## HZO (space group Pc), scandium-silicon pair (Sc_Hf–Si_Hf), polar orthorhombic phase, Hf and Zr in alternate (001) planes, charge 0, spin 1/2, about C1 symmetry, nucleus: Sc with 7 O at 2.04 to 2.80 Å, part of the defect, 2.8 Å from the atom with the most spin
r2SCAN on HSE06 geometries results
remark: not checked against measurements; a lower, rearranged state exists
C_Q(⁴⁵Sc): -20.6 MHz

## wurtzite GaN (space group P63mc), B on Ga's site next to Sc on Ga's site, charge +1, spin 1/2, about Cs symmetry, nucleus: Sc with 4 N at 2.05 to 2.16 Å, part of the defect, 3.17 Å from the atom with the most spin
r2SCAN on HSE06 geometries results
remark: not checked against measurements
C_Q(⁴⁵Sc): -11.4 MHz